Simulation summary

Cu2GaBTe4 (I-4), -1% [100] uniaxial strain; rev-vdW-DF2; calculated band-gap energy 0.5 eV
Ca3Cd6BiSb2 (C2/m); HSE06; calculated band-gap energy 0.0 eV
Cu2TeBr6 (R-3); DD-RSH-CAM; calculated band-gap energy 2.8 eV
ZnPd2Cu (Fm-3m), in the unit cell of MgPd2Cu; PBEsol; calculated band-gap energy 0.0 eV
CaMg2Ag2 (I4/mmm), -1% biaxial strain in the (100) plane; HSE06; calculated band-gap energy 0.0 eV
Sr3Ca5As4 (C2), +2.25% shear strain between [010] and [001]; PBEsol; calculated band-gap energy 0.0 eV
Sc3GaAlN5 (I4mm), in the unit cell of Sc3InAlN5; RS-DDH; calculated band-gap energy 1.4 eV
BaCd2Sb2 (Fmmm); TASK; calculated band-gap energy 0.2 eV
RbKAg2Se2 (P-3m1); HSE06; calculated band-gap energy 1.1 eV
Hf4AuC2P (P-6m2); HSE06; calculated band-gap energy 0.0 eV
TiV2TaC4 (R3m); HISS; calculated band-gap energy 0.0 eV
TiPtSe4 (P-3m1); OFR2; calculated band-gap energy 0.0 eV